Computed values

Q: What does r2SCAN give for vacancy-mediated Ru diffusion in Pd2Si (P-62m) (occupying the Pd lattice site, associated with a missing Pd atom)?
A: The net Bader charge of the Ru atom in the transition state is -0.58 e, the Ru magnetic moment at the saddle point is 0 μ_B, the saddle-point relaxation volume is -2.2 Å³, the minimum Ru-Si distance at the transition state is 2.28 angstrom and the minimum Ru-Pd distance at the transition state is 2.79 angstrom.

Q: What does LAK with a full core hole on r2SCAN geometries give for an O atom (neighbours Ga at 1.81 Å (which has 4 O), Ga at 1.82 Å (4 O), Zn at 2.01 Å (5 O)) in a-InGaZnO4 obtained at a quenching rate of 3 K ps⁻¹ (pristine, quenched model 6, 1 eV broadening, energies calibrated against the measured ZnO peak) (remark: not checked against measurements; a learned potential made the glass)?
A: The peak absorption cross section at the oxygen K edge (1st peak out of 2) is 1.20 Mb and the O K-edge XAS peak cross-section (peak 2 of 2) is 0.50 Mb.

Task: estimate the HSE06 result for a regular Si-Ge bond near the interface of SiO2 on Ge(001) (0.2 Å into the amorphous SiO2 from interface 2, total charge 0, reaction: Si-Ge + HF → Si-F + H-Ge) (remark: one path at one site in one model; an end point may not be fully relaxed; more than one step, with one saddle converged; not checked against measurements).
Answer: reverse barrier 1.80 eV

Q: What does PBEsol on HSE06 geometries give for Mg on Si's site next to S on C's site in 4H-SiC (P63mc) (4H polytype, charge +1, spin 1/2, on the quasi-cubic site of C and the quasi-cubic site of Si, about C1 symmetry, nucleus: Si with 4 C at 1.87 to 1.91 Å, 1.87 Å from the atom with the most spin)?
A: The Voronoi spin population of the atom is 0.008 electrons.

Q: What does ωB97X-D3(BJ) give for the product complex of the gas-phase ligand exchange Pt(MeCp)(CH3)3 + TiCl4 → Pt(MeCp)(CH3)2Cl + Ti(CH3)Cl3 (singlet)?
A: The S − S(separated reactants) at 298 K and 1 bar is -179.8 J/(mol K) and the net Hirshfeld charge on the first reactant moiety is 0.30 e.

Task: estimate the HSE06 result for As at the Se position in paraguanajuatite (Bi2Se3) (6c site, 3-fold coordinated by bismuth, average site–Bi distance 2.85 Å) (remark: spin-orbit coupling matters here, and is left out; a charge may not be stable; an unsure finite-size correction; this method missed its lab check).
Answer: (+5/−1) level relative to the valence band maximum 0.25 eV and (+5/−1) level's depth below the conduction band minimum 0.59 eV

Task: estimate the PBEsol (partly with r2SCAN force constants) + T-matrix result for Zn at the Zr position in monoclinic ZrO2 (q = -2) (remark: not checked against measurements; the defect's scattering is probably a little low; a charged defect's resonance can depend on the cell's size; the host's anharmonic force constants fit less well than usual).
Answer: lowest frequency of resonant phonon scattering, identified from phase shifts, sharp or broad 2.6 THz

Q: What does optB88-vdW on rev-vdW-DF2 geometries give for an ordered monolayer of the amine C8H19N (R-NH2 → RNH2*, R = octyl) on bare Ni(111) (3.85 molecules per nm², 1 per cell) (remark: not checked against measurements)?
A: The average reaction energy per adsorbate (uncoated surface and gas as reference, negative = favourable) is -1.73 eV.